When Hf2TiMnAl3 (P6mm) is calculated with SCAN (remark: doubtful), the electronic density of states near the Fermi level (within about 0.4 eV) is 0.560 states/eV per atom, the near-E<sub>F</sub> spin polarization is 31.00 % and the maximum atom-resolved spin moment is 3.300 μ_B.